r2SCAN run on monoclinic HfO2 [No. 14], Ir_Hf center, net magnetization 0 μB (q = -1), 1 μB (q = -2) (remark: one charge is never the lowest (negative U); this method missed its lab check) finished: (2-/-) defect level above the top of the valence band = 3.87 eV, (2-/-) defect level below the bottom of the conduction band = 0.71 eV